{"compound": "VPd3Pt", "space_group": "Cmcm", "method": "r2SCAN", "net spin moment [μB/atom]": 0.0}